DFT results

Task: estimate the N12 result for Li1 Nb1 Os1 Sn1 in F-43m, cubic.
Answer: E_form -0.39 eV/atom

Q: What does PET-OMat-S (machine-learned potential) give for Hf3 Nb1 Ni2 in Fmm2, orthorhombic?
A: The E_form is -0.31 eV/atom.

Task: estimate the DFT-r2SCAN result for MgLaPt in P4/nmm.
Answer: E_form -0.92 eV/atom

Q: What does PET-OMAD-S (machine-learned potential) give for Li2 Te1 in P4/nmm, tetragonal?
A: The E_form is -0.98 eV/atom.
In experiments on Li2 Te1 (Fm-3m), the formation enthalpy is -85 kcal/mol (298 K).

Q: What does r²SCAN+D3(BJ) give for Li3SbSe2S2 in Fmm2?
A: The E_form is -0.98 eV/atom.

Q: What does MACE-MPA-0 (machine-learned potential) give for C2 O6 Rb1 Sc1 in R-3, rhombohedral?
A: The E_form is -2.28 eV/atom.

Task: estimate the SevenNet-0 (machine-learned potential) result for C4 Mo2 Si1 Ti1 in P3m1, trigonal (remark: doubtful: it relaxed to a cell whose proportions differ from the given one's by over 8%).
Answer: E_form 0.05 eV/atom

Task: estimate the DFT-PBEsol result for Lu1 O2 Sc1 Y6 in Fm-3m, cubic.
Answer: E_form -1.17 eV/atom

Task: estimate the DFT-r2SCAN result for Cu1 Ni2 Sn1 in I4/mmm, tetragonal.
Answer: E_form -0.10 eV/atom

Q: What does r²SCAN+SOC give for B3 Re1 in R-3m, rhombohedral?
A: The E_form is -0.10 eV/atom.

Task: estimate the DFT (LDA) result for CsZnI3 in Cmc21 (remark: doubtful: it includes the strain energy of another functional's geometry).
Answer: E_form -1.26 eV/atom

Task: estimate the DFT-PBEsol result for Cl4 Sr1 in P-1, triclinic.
Answer: E_form -1.55 eV/atom

Q: What does DFT-HSE06 give for monoclinic InNbO4?
A: The E_form is -2.33 eV/atom.

Q: What does PET-OMat-S (machine-learned potential) give for Hg1 Mg1 S3 Zn1 in Pmm2, orthorhombic?
A: The E_form is -0.77 eV/atom.

Q: What does SevenNet-l3i5+D3(BJ) (machine-learned potential) give for Cu2 Ge1 S3 Te1 Zn1 in Cm, monoclinic?
A: The E_form is -0.39 eV/atom.

Q: What does r²SCAN+D4 give for Ba1 Cu1 La1 Se4 in I4mm, tetragonal?
A: The E_form is -1.56 eV/atom.

Q: What does DFT-r2SCAN give for BaSr2S3 in Immm?
A: The E_form is -2.24 eV/atom.

Task: estimate the DFT-r2SCAN result for Ag2 K2 S4 Zr1 in C222, orthorhombic.
Answer: E_form -1.20 eV/atom

Task: estimate the DFT-HSE06 result for La2AuSb in P4/mmm (remark: doubtful: it includes the strain energy of another functional's geometry).
Answer: E_form -1.00 eV/atom

Q: What does TM give for B1 In1 Nb1 Ti2 in P4/mmm, tetragonal?
A: The E_form is -0.35 eV/atom.

Task: estimate the DFT (LDA) result for Ru2GeZn in P4/mmm.
Answer: E_form -0.09 eV/atom

Q: What does r²SCAN+rVV10 give for S3 Se1 Ta1 W1 in P3m1, trigonal?
A: The E_form is -0.88 eV/atom.

Q: What does DFT-PBEsol give for As1 N2 P1 Ta4 in P-6m2, hexagonal?
A: The E_form is -0.79 eV/atom.

Task: estimate the DFT (LDA) result for LiAlI4 in I-4.
Answer: E_form -1.24 eV/atom

Q: What does rev-vdW-DF2 give for As4 Be1 Cd1 Ge2 in I-4, tetragonal (remark: doubtful: it includes the strain energy of another functional's geometry)?
A: The E_form is -0.07 eV/atom.

Task: estimate the MS0 result for As2 O2 Se1 in I4/mmm, tetragonal.
Answer: E_form -0.50 eV/atom

Q: What does vdW-DF-cx give for Ca2 N4 Sn1 Zr1 in P2/m, monoclinic?
A: The E_form is -1.18 eV/atom.

Q: What does mBEEF give for Hf1 O8 Si1 Sn2 in Imm2, orthorhombic (remark: doubtful: it includes the strain energy of another functional's geometry)?
A: The E_form is -2.50 eV/atom.

Q: What does MACE-MPA-0 (machine-learned potential) give for Nb3Mn2Fe in P4/mmm?
A: The E_form is -0.12 eV/atom.

Task: estimate the DFT (LDA) result for Cl1 Co1 F1 in P21/m, monoclinic (remark: doubtful: it includes the strain energy of another functional's geometry).
Answer: E_form -1.14 eV/atom

Q: What does PET-OMAD-S (machine-learned potential) give for Cu2Ga in P-3m1?
A: The E_form is -0.10 eV/atom.

Q: What does DFT-r2SCAN give for Mg1 Sb2 Sn2 in Cmc21, orthorhombic?
A: The E_form is -0.02 eV/atom.